Crystal; Symmetry; Theory; Result
AlCo2Sc8; C2/m, #12; r2SCAN; "free-carrier plasma frequency 1.58 eV; square root of the mean-square Fermi velocity 1.56 ×10⁵ m/s; bulk resistivity × electron mean free path 34.7 ×10⁻¹⁶ Ω m²; minimum plasma frequency 1.02 eV; ħω_p (max) 1.94 eV; product of resistivity and electron mean free path along the most favourable axis 23.9 ×10⁻¹⁶ Ω m²"
AlC4N2H4Br3; C2/c, #15; r²SCAN+rVV10; "Vzz(Al) -0.70 ×10²¹ V/m²; electric field gradient asymmetry η at the aluminum nucleus 0.78; Al quadrupolar coupling magnitude 2.47 MHz; Al NQR frequency ν_NQR (highest line) 0.677 MHz; Vzz(N) -6.65 ×10²¹ V/m²; electric field gradient asymmetry η at the nitrogen nucleus 0.43"
NbHoSr2O6; P21/c, #14; r2SCAN; "average net Bader charge per Sr atom 1.62 e; average net Bader charge per Ho atom 2.16 e; average net Bader charge per Nb atom 2.87 e; average net Bader charge per O atom -1.38 e"
BiK3S3; P213, #198; r²SCAN+rVV10; "average QTAIM atomic volume of K 21.2 Å3; average QTAIM atomic volume of Bi 30.6 Å3; average QTAIM atomic volume of S 37.1 Å3"